{"compound": "Cs4Mg3Br4Cl6", "space_group": "Cmce", "method": "PBE0", "volume [Å^3/atom]": 33.5}
{"compound": "Tl2Mg2(SO4)3", "space_group": "P213", "system": "(110) surface", "method": "DFT-r2SCAN", "remark": "may be polar", "E_surf [J m-2]": 0.69}
{"compound": "Re5NiOs4", "space_group": "Pmma", "method": "r2SCAN, with independent particles", "extinction coefficient k of the film at 365 nm": 3.99, "refractive index n of the film at 365 nm": 4.06}
{"compound": "ScZr2", "space_group": "P6/mmm", "method": "DFT-PBEsol", "mass per unit volume [g/cc]": 5.69, "formation energy ΔEcp relative to the most competing phases [meV/atom]": -3, "N(EF) [per eV per atom]": 1.08}
{"compound": "ZnGe8S", "space_group": "Imm2", "method": "DFT-r2SCAN", "B0 [GPa]": 70}
{"compound": "Cs2NaNi3RhTe6", "space_group": "R-3m", "system": "temperature: 300, bands: hse06, carriers: holes, doping: 19", "method": "perturbation theory (r2SCAN)", "high-frequency dielectric constant used as input to AMSET": 13.0}
{"compound": "Sc3CoGa2Al9", "space_group": "P4/mmm", "method": "DFT-r2SCAN", "ΔHf [eV/atom]": -0.49}
{"compound": "ScSi2", "space_group": "Cmcm", "method": "DFT-r2SCAN", "mass per unit volume [g/cc]": 3.33, "formation energy ΔEcp relative to the most competing phases [meV/atom]": 73, "cohesive energy of the solid [eV/atom]": 4.96, "N(EF) [per eV per atom]": 0.35}